DFT results

We ran DFT-PBE on a (100)-oriented surface of rutile chromium dioxide [P4_2/mnm] (4.4 Å thick film) and found that its vacuum work function is 5.64 eV.
We ran optB88-vdW on Si_Sb (site 2 of 2) in rhombohedral Ge3Sb2Se6 [R3m] (16.7% Si doping) and found that its electronic DOS in a window of about ±0.4 eV centered on the Fermi energy is 0.147 states/eV per atom.
When orthorhombic GeS [Pnma] is calculated with DFT-PBEsol (remark: doubtful: it includes the strain energy of another functional's geometry), the formation energy per atom is -0.30 eV/atom. In the lab, it shows a formation enthalpy of -69 kJ/mol (orthorhombic).
When rhombohedral Zr3Mo3Si2 [R32] (-2% biaxial strain in the (0001) plane ({111} of the parent cubic lattice)) is calculated with DFT (LDA), the electronic DOS in a window of about ±0.4 eV centered on the Fermi energy is 0.978 states/eV per atom.
We ran HSE06@PBE on tetragonal ordered K0.8Na0.2Cl [I4/m] and found that its calculated direct gap Eg,dir is 6.491 eV.
When a (010) thin film of Hg2ZnTe3 (parent-cubic {110} orientation, thickness of about 13 Å, with replacement of the outermost tellurium by selenium) is calculated with DFT (LDA), the CBM depth below vacuum is 4.82 eV.
We ran DFT-PBEsol on neutral O_i in tetragonal Zr2Ga [I4/mcm] (in the zirconium-rich limit, using a cell of 24 atoms) and found that its E_f is -5.08 eV.
We ran r2SCAN+rVV10 on a (001)-oriented surface of monoclinic Ta3Ge2Si4 [C2] (20.0 Å thick film) and found that its electronic DOS in a window of about ±0.2 eV centered on the Fermi energy is 0.533 states/eV per atom.